Within TASK, a C dangling bond (backed by three C) near the SiO2/diamond(111) interface (0.9 Å into the diamond from interface 2) (remark: one site in one model; the same calculation in HSE06 failed its lab check on Si and SiC) is found to have a transition level above valence band of diamond (0/-1) of 2.40 eV.